SrVHO₂ (space group P4/mmm) / HSE06 / electronic permittivity 4.99 / refractive index 2.23 / birefringence 0.018 / reflectance below the gap 0.145 / electronic polarisability 7.70 Å³ per formula unit
SrTiGe2O7 (space group C2) / r²SCAN / electronic permittivity 3.94 / ionic permittivity 12.8 / refractive index 1.98 / birefringence 0.049 / reflectance below the gap 0.109 / electronic polarisability 16.6 Å³ per formula unit
SrSc2Se4 (space group Cmcm) / r2SCAN and r2SCAN+rVV10 / electronic permittivity 7.71 / ionic permittivity 13.9 / refractive index 2.78 / birefringence 0.086 / reflectance below the gap 0.221 / electronic polarisability 28.3 Å³ per formula unit
C₂₂H₂₄CuN₄O₄ (space group P1̄) / r2SCAN+rVV10 and HSE06 / electronic permittivity 2.69 / ionic permittivity 0.62 / refractive index 1.64 / birefringence 0.226 / reflectance below the gap 0.059 / electronic polarisability 42.8 Å³ per formula unit
Na₄Li₅(BO₃)₃ (space group C2/c) / r²SCAN / electronic permittivity 2.43 / ionic permittivity 5.71 / refractive index 1.56 / birefringence 0.024 / reflectance below the gap 0.048 / electronic polarisability 16.1 Å³ per formula unit
Mg14ZnNiO16 (space group P4/mmm) / r2SCAN+U and HSE06 / electronic permittivity 3.17 / ionic permittivity 7.16 / refractive index 1.78 / birefringence 0.015 / reflectance below the gap 0.079 / electronic polarisability 29.8 Å³ per formula unit
Al₂SiS (space group I4̄2d) / r²SCAN / electronic permittivity 8.70 / ionic permittivity 3.13 / refractive index 2.95 / birefringence 0.095 / reflectance below the gap 0.244 / electronic polarisability 14.9 Å³ per formula unit
ZnCN₂ (zinc cyanamide) (space group I4̄2d) / HSE06 / electronic permittivity 3.32 / refractive index 1.82 / birefringence 0.431 / reflectance below the gap 0.085 / electronic polarisability 5.44 Å³ per formula unit
SrV₂F₁₂ (space group P4̄m2) / HSE06 / electronic permittivity 2.24 / refractive index 1.50 / birefringence 0.011 / reflectance below the gap 0.039 / electronic polarisability 15.3 Å³ per formula unit
PtSe₂O₅ (space group C2/c) / HSE06 / electronic permittivity 4.01 / refractive index 2.00 / birefringence 0.196 / reflectance below the gap 0.111 / electronic polarisability 13.8 Å³ per formula unit
LiSiON (space group Pca2₁) / HSE06 / electronic permittivity 3.13 / refractive index 1.77 / birefringence 0.115 / reflectance below the gap 0.077 / electronic polarisability 3.88 Å³ per formula unit
SiS2 (space group P21/c) / r2SCAN and r2SCAN+rVV10 / electronic permittivity 4.36 / ionic permittivity 1.33 / refractive index 2.09 / birefringence 0.269 / reflectance below the gap 0.124 / electronic polarisability 8.66 Å³ per formula unit